Calculated properties

DFT (PBEsol) predicts that ZnCu2SiS4 [Pmn21] has a frequency of the lowest Γ-point optical mode (negative values denote imaginary frequencies) of 63.11 1/cm.

DFT (PBEsol) predicts that Re2GaC [P63/mmc] has an average volume per atom of 12.3 A^3/atom.

hybrid DFT (HSE06) predicts that ScIn2AlN4 [R3m] (-1% biaxial strain in the (0001) plane) has a theoretical band gap of 2.78 eV.

DFT (PBEsol) predicts that Y2Se3 [C2/m] (+3% biaxial strain in the (001) plane, other dimensions held) has a frequency of the lowest Γ-point optical mode (negative values denote imaginary frequencies) of 69.51 1/cm.

rev-vdW-DF2 gives rhombohedral Ag3TaSSe3 [R3m, no. 160] ((0001)-plane biaxial strain: -1.5%) a theoretical band gap of 1.31 eV.

MACE-MPA-0+D3(BJ) (machine-learned potential) predicts that CaN2Cl2 [C2/m] (+1.6% biaxial strain in the (001) plane) has an average volume per atom of 27.5 A^3/atom.

PET-OMat-S (machine-learned potential) gives tetragonal TaAgGe2 [P4/nmm, no. 129] (remark: without LO-TO splitting) a highest optical phonon frequency at Γ of 217 1/cm.

DFT (PBEsol) predicts that monoclinic ordered Si0.25Ge0.75O2 [C2, no. 5] has a shear modulus (VRH average) of 26.23 GPa, a Hill Young's modulus E_H of 52.46 GPa, an ω_max(Γ) of the simulation cell of 1045 1/cm, an energy relative to the composition-weighted average of SiO2 and GeO2 in their P41212 forms of 7.202 meV atom⁻¹, a polycrystalline Poisson's ratio ν (Hill average) of 0.000 and a v_L (polycrystal) of 3.862 km/s.

PET-MAD-S 1.6 (machine-learned potential) gives rhombohedral Zr2GeC [R-3m, no. 166] a shear modulus (VRH average) of 61.29 GPa, a Hill Young's modulus E_H of 161.9 GPa, a C11 of 256.7 GPa, a C12 of 84.81 GPa, a C13 of 123.5 GPa and a C33 of 182.4 GPa.

DFT (r2SCAN) gives LaPdGe2Si [I4mm] a bulk resistivity at room temperature of 17.5 μΩ cm.

hybrid DFT (HSE06) predicts that TaVWSi6 [Fmm2] has a theoretical band gap of 0.00 eV.

optB86b-vdW predicts that AlB2-type TiB2 [P6/mmm] has an electronic DOS in a window of about ±0.2 eV centered on the Fermi energy of 0.136 states/eV per atom.

DFT (r2SCAN) gives tetragonal Sc2S [P4/nmm, no. 129] an electronic DOS in a window of about ±0.2 eV centered on the Fermi energy of 0.715 states/eV per atom, a directionally averaged bare plasma frequency of 2.647 eV, an in-plane Drude plasma frequency of 2.597 eV, a c-axis Drude plasma frequency of 2.745 eV, a direction-averaged ρλ of 23.62 10⁻¹⁶ Ω m² and a basal-plane ρλ of 25.04 10⁻¹⁶ Ω m².

mBEEF predicts that tetragonal Cd3SnSe4 [I-42m, no. 121] has a ΔE_f of -0.52 eV atom⁻¹.

DFT (PBEsol) gives orthorhombic ordered BeMgS0.5Te1.5 [Pmm2, no. 25] a static dielectric constant κ of 9.6.

PET-OMAD-S (machine-learned potential) predicts that monoclinic ordered Ga0.25Al0.75As0.5P0.25Sb0.25 [Pm, no. 6] (under biaxial strain of +1% in the (001) plane, other dimensions fixed) has a strain energy per atom of 2.237 meV atom⁻¹ and a ⟨σ_∥⟩ (tension positive) of 1.487 GPa.

r2SCAN+rVV10 predicts that SnTaS3Se [P3m1] has a theoretical band gap of 0.00 eV.

DFT (LDA) predicts that trigonal CsYSe2 [P-3m1, no. 164] has an electron effective mass m* of 0.43 m₀.

DFT (r2SCAN) predicts that orthorhombic ordered BaMg0.5Cd1.5Ge2 [C222, no. 21] (under biaxial strain of +1% in the (001) plane, other dimensions fixed) has a mean NN distance of 2.881 Å, a minimum first-shell distance around Mg of 2.784 Å and a maximum first-shell bond length around magnesium of 2.784 Å.

DFT (PBEsol) predicts that tetragonal BaCrNiAs2 [I-4m2, no. 119] ((100)-plane biaxial strain: +3.6%) has an average volume per atom of 20.8 A^3/atom.

DFT (r2SCAN) gives tetragonal ordered AlP0.5As0.25Sb0.25 [I-4, no. 82] a bulk modulus B of 77 GPa.

r2SCAN+D4 gives monoclinic Ba4Tl3InP4 [Cm, no. 8] (remark: doubtful) an electron effective mass m* of 1.00 m₀.

hybrid DFT (HSE06) predicts that tetragonal HfNiSi [P4/nmm, no. 129] has a frequency of the lowest Γ-point optical mode (negative values denote imaginary frequencies) of 111.2 1/cm.

DFT (r2SCAN) gives CsSr2O6I [R-3] a frequency of the lowest Γ-point optical mode (negative values denote imaginary frequencies) of 49.22 1/cm, a mean electronic dielectric constant ε_∞ of 3.071, a n_avg (long-wavelength limit, mean over directions) of 1.752 and a refractive index difference n_e − n_o of 0.016.

DFT (r2SCAN) predicts that monoclinic Pb6S3SeTe2 [C2/m, no. 12] (under +1.8% shear between [010] and [100]) has a theoretical band gap of 0.76 eV.

DFT (r2SCAN) predicts that orthorhombic K2TeS2 [Cmc2_1, no. 36] has a hole effective mass (harmonic mean over directions) of 0.907 m₀.

SevenNet-l3i5 (machine-learned potential) gives orthorhombic TiNiAl4 [Amm2, no. 38] (remark: without LO-TO splitting) a highest optical phonon frequency at Γ of 370 1/cm.

GW (G₀W₀@PBEsol) predicts that Pd [Fm-3m] has a theoretical band gap of 0.00 eV. In experiments on Pd (Fm-3m), the band gap is 0 eV (a metal, no gap).

PBEsol on HSE06 bands+SOC gives monoclinic AlBN2 [Cm, no. 8] an orientation-averaged electron mobility at room temperature of 151.5 cm²/(V s).

hybrid DFT (HSE06) predicts that Ba2MgIn3 [Cm] has an electronic DOS in a window of about ±0.2 eV centered on the Fermi energy of 0.414 states/eV per atom, a shear modulus (VRH average) of 21.90 GPa, a Hill Young's modulus E_H of 53.11 GPa, a polycrystalline Poisson's ratio ν (Hill average) of 0.213, a v_L (polycrystal) of 3.342 km/s and a transverse sound velocity v_t of the polycrystalline aggregate of 2.019 km/s.

HISS predicts that trigonal ordered Hf0.25Zr0.25Ti0.5S2 [P3m1, no. 156] has a theoretical smallest valence-to-conduction band gap at the same k-point of 1.632 eV.

DFT (PBEsol) gives orthorhombic Ti2V2C3N [Cmmm, no. 65] a ΔE_f of -0.93 eV atom⁻¹.